otherwise clean AlN(10-10), reaction Mg(C5H5)2(g) + NH2* → NH(MgC5H5)* + C5H6(g) (exchange with a surface group; the two bonds swap partners) at a surface Al atom, a neighbouring N bears H, 1.23 nm² cell / r2SCAN+rVV10 (remark: crowded by its periodic images) / zero-point correction to the transition-state energy (relative to the separated reactants) -0.04 eV
non-crystalline Y2Si2O7, reaction Y-O + NH3 → Y-NH2 + H-O of one molecule with one Y-O bond, for one 2.37 Å Y–O linkage taken as typical, its attacked Y having 7 bonds to O and its outgoing O having 1 to Si and 2 to Y, at 87° and 129° to the linkage / r2SCAN+rVV10 (remark: a learned potential made the glass; other bonds change too; rough, as the saddle's unstable mode wasn't resolved; the attacked bond doesn't fully break) / zero-point correction to the transition-state energy (relative to the free gas and the empty glass) 0.08 eV
amorphous LaAlO3, reaction Al-O + H2O → Al-OH + H-O of one molecule with one Al-O bond, at one 1.71 Å bond picked for a low transition state, with the attacked Al bonded to 4 O, and the leaving O to 1 Al and 2 La at angles of 128° and 130° to the bond / r2SCAN+rVV10 (remark: a learned potential made the glass; other bonds change too; rough, as the saddle's unstable mode wasn't resolved; the attacked bond doesn't fully break; includes a lasting rearrangement of the glass) / zero-point correction to the transition-state energy (relative to the free gas and the empty glass) 0.09 eV
non-crystalline InGaZnO4, reaction In-O + NH3 → In-NH2 + H-O of one molecule with one In-O bond, at one 2.27 Å bond picked for a low product, with the attacked In bonded to 5 O, and the leaving O to 1 Ga, 2 Zn and 1 In at angles of 90°, 95° and 118° to the bond / r2SCAN+rVV10 (remark: a learned potential made the glass; other bonds change too; the attacked bond doesn't fully break; includes a lasting rearrangement of the glass) / zero-point correction to the transition-state energy (relative to the free gas and the empty glass) 0.01 eV / zero-point correction to the reaction energy (from the free gas and the empty glass) 0.10 eV
non-crystalline Zr2Al2O7, reaction Zr-O + HBr → Zr-Br + H-O of one molecule with one Zr-O bond, attack at Zr in 7-fold O coordination, breaking a typical 2.19 Å bond to O, which has 1 Al and 3 Zr nearest neighbors and bond angles of 101°, 105° and 114° with that bond / r2SCAN+rVV10 (remark: a learned potential made the glass; other bonds change too; the highest of 2 saddles; the attacked bond doesn't fully break) / zero-point correction to the transition-state energy (relative to the free gas and the empty glass) 0.07 eV
amorphous carbon-doped silicon oxide (SiCOH) with a methyl/Si molar ratio of one third (represented by Si30C10O55H30), reaction Si-O + HBr → Si-Br + H-O of one molecule with one Si-O bond, one site selected for low final-state energy, d(Si–O) = 1.63 Å, ∠Si–O–Si = 151°, attacked Si with 3 O and 1 C neighbors, leaving O with 2 Si / r2SCAN+rVV10 (remark: the glass is a bond-switching model; rough, as the saddle's unstable mode wasn't resolved) / zero-point correction to the transition-state energy (relative to the free gas and the empty glass) 0.10 eV
amorphous SiO2 bearing 2.1 trimethylsiloxy groups and 2.1 OH groups per nm², etch step (*O)3Si(OH) + HF(g) + NH3(g) → (*O)3SiF + H2O(g) + NH3(g) (HF replacing OH, with NH3 as the proton's relay), at the Si atom initially coordinated to four O atoms at 1.60, 1.61, 1.62 and 1.65 Å, breaking the 1.62 Å bond, 1.45 nm² supercell / r2SCAN+rVV10 (remark: one patch of a glass that a learned potential made; one site of one small amorphous model) / zero-point correction to the transition-state energy (relative to the separated reactants) 0.23 eV / zero-point correction to the reaction energy (from the separated reactants to the separated products) 0.01 eV
amorphous Si52N56H16 (a model of Si-rich SiN:H at 13 at.% H concentration), reaction Si-H + H2 → Si-H + H2 of one molecule with one Si-H bond, for one typical 1.46 Å Si–H bond, with the attacked Si bonded to 1 H, 2 N and 1 Si, and the leaving H to 1 Si / r2SCAN+rVV10 (remark: the glass is a bond-switching model; other bonds change too) / zero-point correction to the transition-state energy (relative to the free gas and the empty glass) 0.11 eV
a-SiO2 (1 OH per 6 Si, Si36O75H6 supercell), reaction Si-OH + HBr → Si-Br + H2O of one molecule with one Si-OH bond, single site chosen for a low-energy product: bond length 1.62 Å, Si under attack bound to 4 O, departing O bound to 1 H and 1 Si with a bond angle of 118° / r2SCAN+rVV10 (remark: the glass is a bond-switching model; rough, as the saddle's unstable mode wasn't resolved) / zero-point correction to the transition-state energy (relative to the free gas and the empty glass) 0.16 eV
otherwise H-covered InN(0001), reaction SiH2(g) + NH2* → NH(SiH3)* (insertion in a surface bond) at a surface In atom, H on three top atoms in four, a neighbouring In bears H, 1.30 nm² cell / r2SCAN+rVV10 (remark: a structure isn't fully relaxed; the surface rearranged as it relaxed) / zero-point correction to the transition-state energy (relative to the separated reactants) -0.05 eV / zero-point correction to the adsorption energy before reaction 0.20 eV / zero-point correction to the reaction energy (from the separated reactants to the product) 0.06 eV
borophosphosilicate glass (Si28B6P4O75, B:P:Si = 3:2:14), reaction B-O + HBr → B-Br + H-O of one molecule with one B-O bond, local environment of one typical 1.38 Å bond: 3 O around the attacked B, 1 B and 1 P around the departing O, with a 142° bond angle at the latter / r2SCAN+rVV10 (remark: the glass is a bond-switching model; a higher saddle may lie on the way) / zero-point correction to the transition-state energy (relative to the free gas and the empty glass) 0.05 eV
non-crystalline Si4O5N2, reaction Si-O + HCl → Si-Cl + H-O of one molecule with one Si-O bond, single site chosen for a low-energy transition state: bond length 1.63 Å, Si under attack with 3 O and 1 N neighbors, departing O with 2 Si neighbors and a bond angle of 131° / r2SCAN+rVV10 (remark: a learned potential made the glass; rough, as the saddle's unstable mode wasn't resolved; the attacked bond doesn't fully break) / zero-point correction to the transition-state energy (relative to the free gas and the empty glass) 0.08 eV